Computed values

4H-silicon carbide, complex formed by a C monovacancy and substitutional vanadium on the Si site, on the hexagonal C and hexagonal Si sites, magnetic moment 1 μB in the +2 charge state and 2 μB in the +1 state, metastable configuration at charge +2; DFT (r2SCAN) (remark: one charge would lose its carrier to a band; such values missed their lab check); Franck–Condon energy EFC in final charge state +2, from the ground-state geometry of initial charge state +1: 0.30 eV; Huang–Rhys factor on the q = +2 potential energy surface, starting from the q = +1 structure: 5.6; effective mode energy in charge state +2, one-dimensional +2/+1 configuration coordinate: 44 meV; Franck–Condon energy EFC in final charge state +1, from the ground-state geometry of initial charge state +2: 0.33 eV; Huang–Rhys factor on the q = +1 potential energy surface, starting from the q = +2 structure: 6.0; effective mode energy in charge state +1, one-dimensional +2/+1 configuration coordinate: 45 meV
theta-aluminum oxide, O monovacancy (V_O), at the O site with 3 Al neighbors (average distance 1.83 Å), spin moment 0 μB in the +2 charge state and 1 μB in the +1 charge state; DD-r2SCAN (remark: one charge is never the lowest (negative U); such values missed their lab check); Franck–Condon energy EFC in final charge state +2, from the ground-state geometry of initial charge state +1: 2.57 eV; Franck–Condon energy EFC in final charge state +1, from the ground-state geometry of initial charge state +2: 2.35 eV
α-quartz SiO2 (space group P3221), P on Si's site next to interstitial H, net spin 0 μB at charge 0 and 1 μB at charge -1; HISS (remark: one charge is never the lowest (negative U); from an extrapolated curve; such values missed their lab check); Franck–Condon energy EFC in final charge state -1, from the ground-state geometry of initial charge state 0: 3.97 eV
c-silicon, complex formed by the Cu interstitial and a substitutional Sn impurity (Cu_i–Sn_Si), total spin moment of 0 μB in the +1 charge state and 1 μB in the 0 charge state; DD-r2SCAN (remark: such values missed their lab check); Franck–Condon energy EFC in final charge state +1, from the ground-state geometry of initial charge state 0: 0.01 eV; Huang–Rhys factor on the q = +1 potential energy surface, starting from the q = 0 structure: 0.30; effective mode energy in charge state +1, one-dimensional +1/0 configuration coordinate: 32 meV; Franck–Condon energy EFC in final charge state 0, from the ground-state geometry of initial charge state +1: 0.01 eV; Huang–Rhys factor on the q = 0 potential energy surface, starting from the q = +1 structure: 0.29; effective mode energy in charge state 0, one-dimensional +1/0 configuration coordinate: 31 meV
cubic yttria, O self-interstitial (O_i), total spin moment of 0 μB in the +2 charge state and 1 μB in the +1 charge state; DFT (r2SCAN) (remark: one charge would lose its carrier to a band; such values missed their lab check); Franck–Condon energy EFC in final charge state +1, from the ground-state geometry of initial charge state +2: 3.79 eV
wurtzite zinc oxide (space group P6_3mc), substitutional Mo on the Zn site (Mo_Zn), total spin moment of 1 μB in the +3 charge state and 2 μB in the +2 charge state; DFT (r2SCAN) (remark: from an extrapolated curve; such values missed their lab check); Franck–Condon energy EFC in final charge state +2, from the ground-state geometry of initial charge state +3: 0.89 eV; Huang–Rhys factor on the q = +2 potential energy surface, starting from the q = +3 structure: 25
β-gallium(III) oxide (space group C2/m), substitutional Ti on the Ga site (Ti_Ga), at the Ga site with 6 O neighbors (average distance 2.00 Å), spin moment 0 μB in the +1 charge state and 1 μB in the 0 charge state; DFT (r2SCAN) (remark: such values missed their lab check); Franck–Condon energy EFC in final charge state +1, from the ground-state geometry of initial charge state 0: 0.95 eV; Huang–Rhys factor on the q = +1 potential energy surface, starting from the q = 0 structure: 17; effective mode energy in charge state +1, one-dimensional +1/0 configuration coordinate: 51 meV; effective mode energy in charge state 0, one-dimensional +1/0 configuration coordinate: 45 meV